Q: What does ωB97X-D3(BJ) give for the transition state of the gas-phase protolysis MoO2F2 + (CH3)3CNH2 → MoO2((CH3)3CNH)F + HF (S = 0 pathway)?
A: The H-F distance (forming bond) is 1.05 Å and the H-F Mayer bond order (forming bond) is 0.66.

Task: estimate the ωB97X-D3(BJ) result for the product complex for the gas-phase protonolysis reaction Ir(NH₂)F₅ + NH₃ → Ir(NH₂)₂F₄ + HF (quartet state).
Answer: H-F distance (bond that the reaction forms) 0.96 Å and H-F Mayer bond order (bond that the reaction forms) 0.88

Q: What does ωB97X-D3(BJ) give for the initial complex formed between Hf(OH)₂F₂ and H₂O in the gas phase before protolytic cleavage to Hf(OH)₃F and HF (S = 0)?
A: The H-F distance (bond that the reaction forms) is 2.48 Å and the H-F Mayer bond order (bond that the reaction forms) is 0.00.

Q: What does ωB97X-D3(BJ) give for the initial complex formed between TiF₄ and CH₃CH₂OH in the gas phase before protolytic cleavage to Ti(CH₃CH₂O)F₃ and HF (S = 0)?
A: The H-F distance (bond that the reaction forms) is 2.49 Å and the H-F Mayer bond order (bond that the reaction forms) is 0.00.